Simulation summary

At the HISS level, Sc3CoNiPt in I4/mmm shows a magnetic moment per atom of 0.18 μ_B/atom.